Simulation summary

amorphous Ga-Zn-O with Ga:Zn = 5:1, O atom (bonded to 2 Ga and 1 Zn; 3.86 Å from the defect) at interstitial H (charge +1; as a hydroxyl; nearest metals Ga at 2.4 Å, Ga at 2.6 Å, Ga at 2.6 Å, Ga at 2.8 Å and Ga at 3.4 Å) by LAK on r²SCAN geometries (remark: such values missed their lab check; a learned potential made the glass; includes a lasting rearrangement of the glass) => quadrupole coupling C_Q of ¹⁷O 3.35 MHz
AlN(0001) with every outermost Al atom capped, 75% by NH2 and 25% by NH3, reaction N-H* + Ru(PhEt)(Et-chd) → N-Ru(PhEt)(Et-chd·H)* (Ru(PhEt)(Et-chd) = (1-ethyl-1,4-cyclohexadiene)(ethylbenzene)ruthenium), simulation cell cross-section 1.00 nm² by r²SCAN+rVV10 (remark: not checked against measurements; includes a surface proton's move; the polar slab has an unscreened field) => reaction energy (from the separated reactants to the adsorbed products) 1.64 eV
the reaction Si2Cl6* → 2 SiCl3* on Si-terminated NbSi2(10-12) precovered with 3.9 CH3O per nm², 1.53 nm² cell by r²SCAN+rVV10//rev-vdW-DF2 (remark: the same calculation in rev-vdW-DF2 missed its lab check on clean surfaces' barriers; the surface itself rearranges; the layer rearranges into a higher form than its reference, and a lower one may exist; only an estimate, as no saddle converged) => energy of the transition state relative to the gas-phase reactant 0.23 eV
pristine molybdenum (110) substrate, O atom (bonded to C, and to Mo of the surface) of intact adsorbed benzaldehyde, 0.89 nm⁻² coverage by RPBE ΔSCF on r²SCAN+rVV10 geometries (remark: not checked against measurements) => core-level O 1s binding-energy shift (relative to O bonded to C in gaseous benzaldehyde, after adding the adsorbate-free surface's work function) -1.92 eV
gas-phase dissociation Se(SiMe3)F → Se(SiMe3) + F by r²SCAN-D4//ωB97X-D3(BJ) (remark: not checked against measurements) => bond dissociation energy at 0 K 3.30 eV
diamond cubic Si, Ni–C complex (Ni_i–C_Si), charge 0, Cs symmetry, local vibrational mode: the highest of 3 found about its light atoms by r2SCAN (remark: further local modes may be missing) => share of the mode's kinetic energy (on the defect's C) 0.81, share of the mode's kinetic energy (on a Si 2.00 Å from the defect's C, the higher in share of 2 such) 0.08, share of the mode's kinetic energy (on a Si 2.00 Å from the defect's C, the lower in share of 2 such) 0.05, angle of the motion from a ⟨110⟩ direction (for the defect's C) 12 degrees
clean (110) face of SnO2 in the rutile structure, surface O atom (bonded to 2 Sn, and to Hf of the adsorbate; 0.1 Å below the adsorbate-free surface's top heavy atom; one of 2 alike) beside the adsorbed product of the step HfCl4 → HfCl3* + Cl*, 0.78 nm⁻² coverage by r²SCAN+rVV10 (remark: the product may have lower forms) => shortest bond length O-Sn 2.11 Å, longest bond length O-Sn 2.18 Å, bond length O-Hf (to the adsorbate) 2.03 Å
zinc-blende AlSb, Ti interstitial defect (Ti_i) by HSE06 (remark: a lower state may be missing; this method missed its lab check) => lowest stable charge 0.00 e